Simulation summary

When Ba2Sn2S5O [I4/mmm] is calculated with MN15-L (remark: doubtful), the density of states within about 0.4 eV of the Fermi level is 0.311 states/eV per atom. We ran r²SCAN+SOC on Ta2NbWRu2 [Cmmm] and found that its density of states within about 0.4 eV of the Fermi level is 0.697 states/eV per atom. We ran PBEsol on Sr5Zn6 [Cmmm] and found that its density of states within about 0.4 eV of the Fermi level is 0.842 states/eV per atom. We ran OFR2 on Co16Ni2P9 [P1] (dopants on mutually distant sites) and found that its density of states within about 0.4 eV of the Fermi level is 0.751 states/eV per atom, its spin polarisation near the Fermi level is -49.33 %, its net spin moment of the cell is 7.897 μB and its largest spin moment on one atom is 1.115 μB. When Ge substituting for Zn in La3Pd4Zn4 [C2/m] (1 in 12) is calculated with r²SCAN+D3(BJ)-ATM, the density of states within about 0.4 eV of the Fermi level is 0.513 states/eV per atom. When a neutral Pt-on-In antisite in Pt9ZnIn2 [P4/mmm] (simulation box of 24 atoms) is calculated with HSE06, the density of states within about 0.4 eV of the Fermi level is 0.696 states/eV per atom. When Hf substituting for Y in SrY2Sn9 [P4/mmm] (1 in 4) is calculated with PBEsol, the density of states within about 0.4 eV of the Fermi level is 0.502 states/eV per atom. We ran r²SCAN on an As atom occupying a Si lattice site (site 2 of 3) in VNi2Si3 [R3m] (1-in-12 replacement) and found that its density of states within about 0.4 eV of the Fermi level is 0.499 states/eV per atom. When Fe3Co3Ni4 [P3m1] is calculated with HSEsol, the density of states within about 0.4 eV of the Fermi level is 0.459 states/eV per atom, the spin polarisation near the Fermi level is -56.19 % and the largest spin moment on one atom is 3.055 μB. When Fe substituting for Ni (4-fold site) in Ni2VS4 [Imma] (1 in 8) is calculated with PBEsol, the density of states within about 0.4 eV of the Fermi level is 0.641 states/eV per atom, the spin polarisation near the Fermi level is 2.97 %, the net spin moment of the cell is 3.07 μB and the largest spin moment on one atom is 1.183 μB. We ran LDA on a neutral missing La atom (8-fold site) in Mg3La4Ag [P4/mmm] (simulation box of 32 atoms) and found that its density of states within about 0.4 eV of the Fermi level is 1.077 states/eV per atom. We ran r²SCAN+SOC on Cl substituting for Te (site 1 of 4) in TiMo3Te8 [Cm] (1 in 16) and found that its density of states within about 0.4 eV of the Fermi level is 0.371 states/eV per atom. When a Zr atom occupying a Hf lattice site in Hf4Ir3Cu [I4/mmm] (5% Zr substitution) is calculated with PBEsol, the density of states within about 0.4 eV of the Fermi level is 0.608 states/eV per atom. When TiW5Cu2 [P-4m2] is calculated with HSE12s, the density of states within about 0.4 eV of the Fermi level is 0.793 states/eV per atom. We ran r²SCAN on Hf3Pd4 [R-3] and found that its density of states within about 0.4 eV of the Fermi level is 0.574 states/eV per atom. We ran PBEsol on Si substituting for In in Ag5InSn2 [I4/mmm] (1 in 4) and found that its density of states within about 0.4 eV of the Fermi level is 0.316 states/eV per atom.